Computed values

Within DFT-r2SCAN, WCoPt6 [C2/m] is found to have a Drude plasma energy ħΩ_p of 3.80 eV, a root-mean-square Fermi velocity of 3.74 ×10⁵ m/s, a ρλ of 13.9 ×10⁻¹⁶ Ω m², a plasma frequency along the direction where it is lowest of 3.41 eV, an ωp,max of 4.39 eV and a resistivity scaling figure of merit ρλ for the best axis of 11.1 ×10⁻¹⁶ Ω m².